First-principles data

1. CsAuTe2Se [No. 15]: LDA (remark: doubtful: it includes the strain energy of another functional's geometry) energy of mixing from CsAuSe3 and CsAuTe3 in the C2/c structure 10.63 meV/atom